1. LiCdH2 [P4/mmm, No. 123]: DFT (LDA) D(E) averaged from about 0.2 eV below to about 0.2 eV above E_F 0.165 states/eV per atom, ⟨v_F⟩ 9.439 10⁵ m/s
2. Fe3Co2 [I4/mmm], +2.25% biaxial strain in the (001) plane: DFT-r2SCAN D(E) averaged from about 0.2 eV below to about 0.2 eV above E_F 0.395 states/eV per atom, spin polarization P close to the Fermi level -35.88 %, maximum atom-resolved spin moment 2.972 μB